First-principles data

| formula | symmetry | theory | binding energy of the lowest direct exciton [eV] | energy of the lowest bright exciton [eV] |
|---|---|---|---|---|
| orthorhombic BSeF | Amm2 | HSE06+BSE | 1.396 | 2.104 |